Calculated properties

Task: estimate the r²SCAN+rVV10 result for the (01-1) facet of triclinic ZnMo3S4 in P1, triclinic.
Answer: surface energy 0.80 J/m2

Q: What does r2SCAN give for the (310) surface of MgBe2O3 in Cmc21?
A: The surface energy is 1.44 J/m2.

Task: estimate the r2SCAN result for the (001) facet of tetragonal LaIrZnGeSb in P4/nmm, tetragonal.
Answer: surface energy 0.74 J/m2

Task: estimate the PBE result for the (0001) surface of LiRh in P-6m2.
Answer: surface energy 1.23 J/m2

Task: estimate the r²SCAN+rVV10 result for the (101) facet of orthorhombic LaNiSnH in Pnma, orthorhombic (spin polarization neglected).
Answer: surface energy 1.20 J/m2

Task: estimate the r2SCAN result for the (211) facet of cubic CaPt in Pm-3m, cubic.
Answer: surface energy 0.99 J/m2

Q: What does r2SCAN give for the (201) surface of L10 AgAu in P4/mmm?
A: The surface energy is 1.02 J/m2.

Task: estimate the PBE result for the (101) facet of tetragonal BaPt2Ag2 in I4/mmm, tetragonal.
Answer: surface energy 0.77 J/m2

Task: estimate the r2SCAN result for the (131) surface of AcNiGe2 in Cmcm (no spin).
Answer: surface energy 0.99 J/m2

Task: estimate the PBE result for the (110) facet of cubic La3Pb in Pm-3m, cubic.
Answer: surface energy 0.85 J/m2

Q: What does r²SCAN+rVV10 give for the (10-11) surface of LuAuSi in P-6m2?
A: The surface energy is 1.81 J/m2.

Task: estimate the r²SCAN+rVV10 result for the (112) facet of tetragonal BaPd2Sb2 in I4/mmm, tetragonal.
Answer: surface energy 0.81 J/m2

Task: estimate the r2SCAN result for the (110) facet of tetragonal Mg2Ni5CuB in I4mm, tetragonal (spin polarization neglected).
Answer: surface energy 2.06 J/m2

Q: What does r²SCAN+rVV10 give for the (010) facet of orthorhombic SrSi2O5 in Pmn2_1, orthorhombic?
A: The surface energy is 0.68 J/m2.

Task: estimate the r2SCAN result for the (110) facet of orthorhombic YOs2RhB2 in Cmmm, orthorhombic.
Answer: surface energy 2.48 J/m2

Task: estimate the r²SCAN+rVV10 result for the (0001) surface of LiYTe2 in P-3m1.
Answer: surface energy 0.45 J/m2

Q: What does r²SCAN+rVV10 give for the (130) facet of CrB-type vanadium monoboride?
A: The surface energy is 4.39 J/m2.

Q: What does PBE give for the (011) facet of γ2′-AuCd?
A: The surface energy is 0.55 J/m2.

Q: What does r²SCAN+rVV10 give for the (111) facet of cubic scandium trihydride in Fm-3m, cubic?
A: The surface energy is 0.21 J/m2.

Task: estimate the r2SCAN result for the (115) facet of orthorhombic Ba2Rh5B4 in Fddd, orthorhombic.
Answer: surface energy 1.21 J/m2

Task: estimate the r2SCAN result for the (112) facet of tetragonal DyCoSi3 in I4mm, tetragonal (spin polarization neglected).
Answer: surface energy 1.43 J/m2

Task: estimate the r²SCAN+rVV10 result for the (01-12) facet of trigonal Cd3I2 in P-3m1, trigonal (remark: perhaps lowered by a distortion).
Answer: surface energy 0.04 J/m2

Q: What does r2SCAN give for the (110) facet of cubic ZrMo3 in Pm-3n, cubic (another termination)?
A: The surface energy is 2.46 J/m2.

Task: estimate the r²SCAN+rVV10 result for the (001) facet of tetragonal MgHgGeS4 in I-4, tetragonal (another termination) (remark: may be polar).
Answer: surface energy 1.32 J/m2

Q: What does r2SCAN give for the (211) facet of cubic ScNi in Pm-3m, cubic (spin polarization neglected)?
A: The surface energy is 1.66 J/m2.

Task: estimate the r2SCAN result for the (100) surface of AcAuTl in F-43m.
Answer: surface energy 0.76 J/m2

Q: What does PBE give for the (001) facet of tetragonal BaLu4Rh5 in P4/mmm, tetragonal?
A: The surface energy is 0.25 J/m2.

Q: What does PBE give for the (001) surface of D022 VNi3 in I4/mmm (no spin)?
A: The surface energy is 2.57 J/m2.

Task: estimate the r²SCAN+rVV10 result for the (112) facet of tetragonal ThIrGe3 in I4mm, tetragonal.
Answer: surface energy 1.22 J/m2

Q: What does r2SCAN give for the (100) facet of cubic CaNb3O3 in Pm-3m, cubic?
A: The surface energy is 1.13 J/m2.

Q: What does r2SCAN give for the (103) facet of tetragonal BaNi2As2 (spin polarization neglected)?
A: The surface energy is 0.59 J/m2.

Task: estimate the r²SCAN+rVV10 result for the (001) facet of orthorhombic La2Pt2H in Amm2, orthorhombic.
Answer: surface energy 1.00 J/m2